Computed values

- amorphous indium gallium zinc oxide with an atomic ratio of In:Ga:Zn = 2:3:1, In atom (with a share of the trapped electrons; neighbours O at 2.06, 2.14 and 2.15 Å; nearest metal In at 2.84 Å; 1.44 Å from the defect) at an O vacancy (charge 0; the missing O was bonded to 3 In; nearest metals In at 1.4 Å, In at 2.1 Å, In at 2.2 Å, Ga at 3.1 Å and Zn at 3.3 Å): r²SCAN ΔSCF (remark: not checked against measurements; a learned potential made the glass) In 3d XPS binding energy shift vs. the mean over In atoms in the defect-free film -0.54 eV
- amorphous indium gallium zinc oxide with an atomic ratio of In:Ga:Zn = 3:1:2, In atom (with a share of the trapped electrons; neighbours O at 2.20, 2.28, 2.29 and 2.38 Å; H at 1.83 Å; nearest metal Ga at 2.63 Å; 1.83 Å from the defect) at an O vacancy with one H 2.8 Å away (charge -1; as H on metal; the missing O was bonded to 1 In, 1 Ga and 2 Zn; the metals nearest to the vacant site are Ga at 1.5 Å, In at 1.8 Å, Zn at 2.7 Å, Zn at 2.9 Å and Zn at 3.0 Å): LAK ΔSCF on r²SCAN geometries (remark: not checked against measurements; a learned potential made the glass; it may ionize in a larger cell; metals trap two of the electrons, and in HSE06 such forms are almost never as stable as charge +1; without the cell's charged background, about 0.2 eV higher per unit of positive charge) In 3d XPS binding energy shift vs. the mean over In atoms in the defect-free film -0.75 eV
- amorphous In-Ga-Zn oxide (In:Ga:Zn = 2:1:3), In atom (neighbours O at 2.10, 2.10, 2.11, 2.14 and 2.28 Å; nearest metal In at 3.11 Å; 2.84 Å from the defect) at an O vacancy (charge +2; the missing O was bonded to 2 In and 1 Zn; nearest metals Zn at 2.3 Å, In at 2.3 Å, In at 2.8 Å, In at 3.1 Å and In at 3.2 Å): r²SCAN ΔSCF (remark: not checked against measurements; a learned potential made the glass; without the cell's charged background, about 0.2 eV higher per unit of positive charge) In 3d XPS binding energy shift vs. the mean over In atoms in the defect-free film 0.32 eV
- amorphous indium gallium zinc oxide with an atomic ratio of In:Ga:Zn = 3:2:1, In atom (neighbours O at 2.05, 2.07, 2.14, 2.16 and 2.28 Å; nearest metal Ga at 2.85 Å; 2.43 Å from the defect) at an O vacancy (charge +2; the missing O was bonded to 4 In; nearest metals In at 2.4 Å, In at 2.4 Å, In at 2.6 Å, In at 2.7 Å and Ga at 3.3 Å): LAK ΔSCF on r²SCAN geometries (remark: not checked against measurements; a learned potential made the glass; includes a lasting rearrangement of the glass; without the cell's charged background, about 0.2 eV higher per unit of positive charge) In 3d XPS binding energy shift vs. the mean over In atoms in the defect-free film 0.37 eV
- amorphous In-Zn oxide (In:Zn = 1:1), In atom (with a share of the trapped electrons; neighbours O at 2.10, 2.16, 2.24 and 2.61 Å; H at 2.42 Å; nearest metal Zn at 2.63 Å; 1.6 Å from the defect) at an O vacancy with one H 2.0 Å away (charge -1; as H on metal; the missing O was bonded to 1 In and 3 Zn; the metals nearest to the vacant site are In at 1.6 Å, Zn at 1.9 Å, Zn at 2.1 Å, Zn at 2.6 Å and Zn at 3.3 Å): LAK ΔSCF on r²SCAN geometries (remark: not checked against measurements; a learned potential made the glass; it may ionize in a larger cell; metals trap two of the electrons, and in HSE06 such forms are almost never as stable as charge +1; without the cell's charged background, about 0.2 eV higher per unit of positive charge) In 3d XPS binding energy shift vs. the mean over In atoms in the defect-free film -0.62 eV
- amorphous In-Zn-O with In:Zn = 5:1, In atom (neighbours O at 2.07, 2.11, 2.11, 2.21 and 2.47 Å; nearest metal In at 3.05 Å; 2.14 Å from the defect) at an O vacancy (charge +2; the missing O was bonded to 3 In; nearest metals In at 2.1 Å, In at 2.1 Å, In at 2.7 Å, Zn at 3.0 Å and In at 3.8 Å): LAK ΔSCF on r²SCAN geometries (remark: not checked against measurements; a learned potential made the glass; without the cell's charged background, about 0.2 eV higher per unit of positive charge) In 3d XPS binding energy shift vs. the mean over In atoms in the defect-free film 0.57 eV
- InGaZnO4 in the amorphous state, In atom (with a share of the trapped electrons; neighbours O at 2.16, 2.17, 2.22, 2.26 and 2.30 Å; nearest metal In at 3.03 Å; 1.9 Å from the defect) at an O vacancy with one H 2.4 Å away (charge -1; as H on metal; the missing O was bonded to 3 In and 1 Ga; the metals nearest to the vacant site are Ga at 1.4 Å, In at 1.9 Å, In at 2.1 Å, In at 2.5 Å and Ga at 3.4 Å): r²SCAN ΔSCF (remark: not checked against measurements; a learned potential made the glass; it may ionize in a larger cell; metals trap two of the electrons, and in HSE06 such forms are almost never as stable as charge +1; without the cell's charged background, about 0.2 eV higher per unit of positive charge) In 3d XPS binding energy shift vs. the mean over In atoms in the defect-free film -0.35 eV
- amorphous In-Ga-O with In:Ga = 3:1, In atom (neighbours O at 2.01, 2.18, 2.19, 2.31 and 2.34 Å; H at 1.86 Å; nearest metal In at 3.12 Å; 1.86 Å from the defect) at an O vacancy holding one H (charge +1; as H on metal; the missing O was bonded to 3 In and 1 Ga; nearest metals In at 2.0 Å, In at 2.1 Å, Ga at 2.1 Å, In at 2.7 Å and Ga at 3.7 Å): LAK ΔSCF on r²SCAN geometries (remark: not checked against measurements; a learned potential made the glass; without the cell's charged background, about 0.2 eV higher per unit of positive charge) In 3d XPS binding energy shift vs. the mean over In atoms in the defect-free film -0.07 eV
- In2O3 in the amorphous state, In atom (neighbours O at 2.15, 2.18, 2.24 and 2.25 Å; H at 1.74 Å; nearest metal In at 3.18 Å; 1.74 Å from the defect) at two interstitial H from a split H2 (charge 0; as one H on metal and a hydroxyl; the metals nearest to either H are In at 1.7 Å, In at 2.7 Å, In at 2.8 Å, In at 2.9 Å and In at 3.2 Å): HSE06 ΔSCF on r²SCAN geometries (remark: not checked against measurements; a learned potential made the glass; includes a lasting rearrangement of the glass) In 3d XPS binding energy shift vs. the mean over In atoms in the defect-free film 0.14 eV
- amorphous In-Zn-O with In:Zn = 2:1, In atom (neighbours O at 2.05, 2.18, 2.19, 2.24 and 2.56 Å; H at 1.79 Å; nearest metal Zn at 3.02 Å; 1.79 Å from the defect) at an O vacancy holding two H (charge 0; as two H on metals; the missing O was bonded to 4 In; nearest metals In at 1.9 Å, In at 2.1 Å, In at 2.4 Å, In at 2.6 Å and In at 3.4 Å): r²SCAN ΔSCF (remark: not checked against measurements; a learned potential made the glass) In 3d XPS binding energy shift vs. the mean over In atoms in the defect-free film -0.08 eV
- amorphous indium gallium zinc oxide with an atomic ratio of In:Ga:Zn = 5:1:6, In atom (with a share of the trapped electrons; neighbours O at 2.06, 2.17, 2.35 and 2.48 Å; nearest metal In at 2.73 Å; 4.89 Å from the defect) at interstitial H (charge -1; as a hydroxyl; nearest metals Zn at 2.6 Å, In at 2.7 Å, Ga at 2.8 Å, Zn at 2.8 Å and In at 2.8 Å): HSE06 ΔSCF on r²SCAN geometries (remark: not checked against measurements; a learned potential made the glass; it may ionize in a larger cell; metals trap two of the electrons, and in HSE06 such forms are almost never as stable as charge +1; without the cell's charged background, about 0.2 eV higher per unit of positive charge) In 3d XPS binding energy shift vs. the mean over In atoms in the defect-free film -0.56 eV
- amorphous indium gallium zinc oxide with an atomic ratio of In:Ga:Zn = 4:1:1, In atom (neighbours O at 2.11, 2.15, 2.25, 2.30 and 2.55 Å; H at 1.80 Å; nearest metal In at 3.15 Å; 1.8 Å from the defect) at an O vacancy holding one H (charge -1; as H on metal; the missing O was bonded to 4 In; nearest metals In at 1.9 Å, In at 1.9 Å, In at 2.2 Å, In at 2.7 Å and In at 3.9 Å): LAK ΔSCF on r²SCAN geometries (remark: not checked against measurements; a learned potential made the glass; it may ionize in a larger cell; metals trap two of the electrons, and in HSE06 such forms are almost never as stable as charge +1; without the cell's charged background, about 0.2 eV higher per unit of positive charge) In 3d XPS binding energy shift vs. the mean over In atoms in the defect-free film -0.11 eV
- amorphous In-Ga-O with In:Ga = 1:1, In atom (neighbours O at 2.07, 2.10, 2.14, 2.25 and 2.31 Å; nearest metal Ga at 3.28 Å; 3.21 Å from the defect) at an O vacancy (charge +2; the missing O was bonded to 3 In; nearest metals In at 2.7 Å, In at 2.7 Å, Ga at 2.8 Å, In at 2.9 Å and In at 3.2 Å): HSE06 ΔSCF on r²SCAN geometries (remark: not checked against measurements; a learned potential made the glass; without the cell's charged background, about 0.2 eV higher per unit of positive charge) In 3d XPS binding energy shift vs. the mean over In atoms in the defect-free film 0.73 eV
- amorphous InGaZnO4 with an amorphous HfO2 overlayer, In atom (bonded to 4 O at 2.03 to 2.12 Å; 4.8 Å from the defect's centre; 5.6 Å into the amorphous InGaZnO4 from the other interface) at an O vacancy with added 2 H (charge +4; 5.5 Å into the amorphous InGaZnO4 from the interface) in a stack: r²SCAN ΔSCF on HSE06 geometries (remark: atoms' shifts narrowly missed their lab check; one small model of the interface; includes a wider rearrangement of the stack; atoms move off their sites; the passivant doesn't stay bonded at the defect) In 3d chemical shift relative to the same atom in the absence of the defect 0.87 eV
- amorphous In-Ga-O with In:Ga = 1:2, In atom (with a share of the trapped electrons; neighbours O at 2.19, 2.19, 2.27, 2.36 and 2.40 Å; nearest metal Ga at 2.74 Å; 2.23 Å from the defect) at an O vacancy holding one H (charge -1; as H on metal; the missing O was bonded to 1 In and 2 Ga; nearest metals Ga at 1.7 Å, Ga at 1.9 Å, In at 2.2 Å, In at 3.2 Å and Ga at 3.5 Å): LAK ΔSCF on r²SCAN geometries (remark: not checked against measurements; a learned potential made the glass; the structure isn't a minimum in HSE06; metals trap two of the electrons, and in HSE06 such forms are almost never as stable as charge +1; without the cell's charged background, about 0.2 eV higher per unit of positive charge) In 3d XPS binding energy shift vs. the mean over In atoms in the defect-free film -0.48 eV
- amorphous indium gallium zinc oxide with an atomic ratio of In:Ga:Zn = 2:1:1, metal atom (of those within 4 Å) whose 1s level changes most at an O vacancy (charge +2): LAK ΔSCF on r²SCAN geometries (remark: not checked against measurements; a learned potential made the glass; without the cell's charged background, about 0.2 eV higher per unit of positive charge; some sites include a lasting rearrangement of the glass) avg. ΔBE(In 3d) (17 In sites, vs. mean In BE of the defect-free film) 0.41 eV, lowest shift in In 3d core-electron binding energy (ΔCEBE) among 17 indium sites, measured from the indium mean in the defect-free film -0.81 eV, In 3d core-level shift (CLS) from the mean In 3d BE of the defect-free film, maximum across the 17 sites that are In 0.81 eV, site-averaged In 3d CLS in 5-fold oxygen coordination (9 sites, site BE minus mean In BE in the defect-free film) 0.40 eV
- amorphous In-Ga-O with In:Ga = 2:1, In atom (neighbours O at 1.99, 2.04, 2.08 and 2.14 Å; nearest metal Ga at 3.19 Å; 2.4 Å from the defect) at an O vacancy (charge +2; the missing O was bonded to 2 In and 1 Ga; nearest metals Ga at 2.1 Å, In at 2.3 Å, In at 2.4 Å, In at 3.4 Å and In at 3.6 Å): HSE06 ΔSCF on r²SCAN geometries (remark: not checked against measurements; a learned potential made the glass; without the cell's charged background, about 0.2 eV higher per unit of positive charge) In 3d XPS binding energy shift vs. the mean over In atoms in the defect-free film 0.22 eV
- amorphous In-Zn-O with In:Zn = 1:3, In atom (with a share of the trapped electrons; neighbours O at 2.12, 2.17, 2.27 and 2.31 Å; nearest metal Zn at 2.85 Å; 1.68 Å from the defect) at an O vacancy (charge 0; the missing O was bonded to 1 In and 3 Zn; nearest metals In at 1.7 Å, Zn at 1.8 Å, Zn at 2.1 Å, Zn at 2.5 Å and In at 3.3 Å): LAK ΔSCF on r²SCAN geometries (remark: not checked against measurements; a learned potential made the glass; it may ionize in a larger cell) In 3d XPS binding energy shift vs. the mean over In atoms in the defect-free film -0.88 eV
- atomistic model 2 of the all-amorphous SiO2-on-InGaZnO4 stack, In atom (bonded to 6 O at 2.01 to 2.48 Å; 1.6 Å from the defect's centre; 2.5 Å into the amorphous InGaZnO4 from the interface) at a Ga vacancy with added H (charge 0; 1.3 Å into the amorphous InGaZnO4 from the interface) in a stack: r²SCAN ΔSCF on HSE06 geometries (remark: atoms' shifts narrowly missed their lab check; one small model of the interface; includes a wider rearrangement of the stack; atoms move off their sites) indium 3d binding energy minus its average over the interior of the amorphous InGaZnO4 lacking the defect 0.28 eV
- amorphous indium gallium zinc oxide with an atomic ratio of In:Ga:Zn = 3:1:1, In atom (with a share of the trapped electrons; neighbours O at 2.09, 2.10 and 2.11 Å; nearest metal In at 2.74 Å; 2.12 Å from the defect) at an O vacancy (charge 0; the missing O was bonded to 3 In and 1 Zn; nearest metals In at 1.8 Å, In at 2.1 Å, Zn at 2.4 Å, In at 2.4 Å and Ga at 2.9 Å): LAK ΔSCF on r²SCAN geometries (remark: not checked against measurements; a learned potential made the glass) In 3d XPS binding energy shift vs. the mean over In atoms in the defect-free film -0.03 eV
- Al2O3/In0.5Ga0.5As(001) stack (cation-terminated substrate), In atom (bonded to 2 O at 2.14 to 2.21 Å and 2 As at 2.57 to 2.61 Å; 3.1 Å from the defect's centre; 0.6 Å into the In0.5Ga0.5As from the interface) at an O vacancy (charge 0; at the interface) in a stack: r²SCAN ΔSCF on HSE06 geometries (remark: atoms' shifts narrowly missed their lab check; one small model of the interface; the alloy is an ordered stand-in; includes a wider rearrangement of the stack; its carriers may lie in a trap of the stack's own; atoms move off their sites) In 3d chemical shift relative to the same atom in the absence of the defect 0.24 eV
- amorphous indium gallium zinc oxide with an atomic ratio of In:Ga:Zn = 1:4:1, In atom (neighbours O at 2.09, 2.15, 2.19, 2.19 and 2.30 Å; H at 1.83 Å; nearest metal Ga at 3.00 Å; 1.83 Å from the defect) at an O vacancy holding two H (charge 0; as two H on metals; the missing O was bonded to 1 In, 1 Ga and 2 Zn; nearest metals Zn at 1.9 Å, Zn at 2.0 Å, In at 2.2 Å, Ga at 2.3 Å and Ga at 3.6 Å): r²SCAN ΔSCF (remark: not checked against measurements; a learned potential made the glass; includes a lasting rearrangement of the glass) In 3d XPS binding energy shift vs. the mean over In atoms in the defect-free film 0.04 eV
- amorphous In-Ga-Zn oxide (In:Ga:Zn = 1:2:1), In atom (with a share of the trapped electrons; neighbours O at 2.20, 2.31, 2.38 and 2.39 Å; nearest metal Zn at 2.74 Å; 3.99 Å from the defect) at interstitial H (charge -1; as a hydroxyl; nearest metals Zn at 2.5 Å, Ga at 2.5 Å, Ga at 2.6 Å, Zn at 2.9 Å and Ga at 3.1 Å): HSE06 ΔSCF on r²SCAN geometries (remark: not checked against measurements; a learned potential made the glass; it may ionize in a larger cell; metals trap two of the electrons, and in HSE06 such forms are almost never as stable as charge +1; includes a lasting rearrangement of the glass; without the cell's charged background, about 0.2 eV higher per unit of positive charge) In 3d XPS binding energy shift vs. the mean over In atoms in the defect-free film -0.84 eV
- amorphous indium gallium zinc oxide with an atomic ratio of In:Ga:Zn = 10:1:1, In atom (neighbours O at 2.14, 2.25, 2.25, 2.41 and 2.57 Å; H at 1.75 Å; nearest metal Zn at 3.06 Å; 1.75 Å from the defect) at an O vacancy holding one H (charge -1; as H on metal; the missing O was bonded to 4 In; nearest metals In at 2.0 Å, In at 2.5 Å, In at 2.5 Å, Ga at 2.7 Å and In at 3.2 Å): r²SCAN ΔSCF (remark: not checked against measurements; a learned potential made the glass; it may ionize in a larger cell; metals trap two of the electrons, and in HSE06 such forms are almost never as stable as charge +1; includes a lasting rearrangement of the glass; without the cell's charged background, about 0.2 eV higher per unit of positive charge) In 3d XPS binding energy shift vs. the mean over In atoms in the defect-free film 0.12 eV